Simulation summary

formula; symmetry; theory; result
tetragonal BiCuAu2; P4/mmm, tetragonal; PET-MAD-S 1.6 (machine-learned potential); "shear modulus (VRH average) 19.20 GPa; Young's modulus (Voigt–Reuss–Hill average) 54.41 GPa; C11 127.2 GPa; C12 105.6 GPa; C13 94.97 GPa; C33 134.4 GPa"
K5HF4; R-3m; PET-MAD-S 1.6 (machine-learned potential); "shear modulus (VRH average) 18.77 GPa; Young's modulus (Voigt–Reuss–Hill average) 46.36 GPa; C11 53.26 GPa; C12 14.71 GPa; C13 19.53 GPa; C33 48.12 GPa"
orthorhombic PtTbC2; Amm2, orthorhombic; SevenNet-0 (machine-learned potential); "shear modulus (VRH average) 43.29 GPa; Young's modulus (Voigt–Reuss–Hill average) 118.0 GPa; Poisson's ratio νH in the Hill approximation 0.363; polycrystalline longitudinal sound velocity 4.229 km/s; isotropic aggregate VS 1.960 km/s; ΘD (elastic) 273.2 K"
trigonal Zn2Cd2Se3Te; P3m1, trigonal; PET-MAD-S 1.6 (machine-learned potential); "shear modulus (VRH average) 18.83 GPa; Young's modulus (Voigt–Reuss–Hill average) 50.05 GPa; C11 71.95 GPa; C12 35.56 GPa; C13 32.47 GPa; C33 97.98 GPa"
tetragonal NiOsZr6; I4/mmm, tetragonal; MACE-MPA-0 (machine-learned potential); "shear modulus (VRH average) 39.66 GPa; Young's modulus (Voigt–Reuss–Hill average) 107.4 GPa; C11 162.4 GPa; C12 107.3 GPa; C13 103.2 GPa; C33 152.0 GPa"
monoclinic HgSn5Se6; C2/m, monoclinic; MACE-MPA-0 (machine-learned potential); "shear modulus (VRH average) 13.93 GPa; Young's modulus (Voigt–Reuss–Hill average) 37.93 GPa; Poisson's ratio νH in the Hill approximation 0.361; polycrystalline longitudinal sound velocity 3.141 km/s; isotropic aggregate VS 1.464 km/s; ΘD (elastic) 163.6 K"
Co3PtNi2; P2/m; EAM (force field); "shear modulus (VRH average) 63.01 GPa; Young's modulus (Voigt–Reuss–Hill average) 169.8 GPa; Poisson's ratio νH in the Hill approximation 0.348; polycrystalline longitudinal sound velocity 4.787 km/s; isotropic aggregate VS 2.313 km/s; ΘD (elastic) 342.9 K"
Zr4PtIn2Ga; I4mm; PET-MAD-S 1.6 (machine-learned potential); "shear modulus (VRH average) 35.34 GPa; Young's modulus (Voigt–Reuss–Hill average) 94.60 GPa; highest Gamma-point phonon wavenumber of the calculated cell 230.9 1/cm; E − E(I4/mmm ordering) -0.582 meV per atom; Poisson's ratio νH in the Hill approximation 0.339; polycrystalline longitudinal sound velocity 4.055 km/s"
tetragonal Ru3Hf5; P4/mmm, tetragonal; PET-OMAD-S (machine-learned potential); "shear modulus (VRH average) 77.09 GPa; Young's modulus (Voigt–Reuss–Hill average) 197.8 GPa; C11 308.3 GPa; C12 75.55 GPa; C13 96.07 GPa; C33 221.8 GPa"
tetragonal In5Fe; I4/mcm, tetragonal; PET-OMat-S (machine-learned potential); "shear modulus (VRH average) 21.51 GPa; Young's modulus (Voigt–Reuss–Hill average) 55.51 GPa; C11 72.23 GPa; C12 19.26 GPa; C13 30.26 GPa; C33 104.0 GPa"
InGa2Al3P6; P3m1; GFN1-xTB (tight binding); "shear modulus (VRH average) 33.44 GPa; Young's modulus (Voigt–Reuss–Hill average) 86.68 GPa; C11 117.2 GPa; C12 52.95 GPa; C13 37.47 GPa; C33 147.6 GPa"
monoclinic SnLa4PTe2; P2/m, monoclinic; SevenNet-0 (machine-learned potential); "shear modulus (VRH average) 21.84 GPa; Young's modulus (Voigt–Reuss–Hill average) 57.95 GPa; Poisson's ratio νH in the Hill approximation 0.327; polycrystalline longitudinal sound velocity 3.762 km/s; isotropic aggregate VS 1.909 km/s; ΘD (elastic) 198.1 K"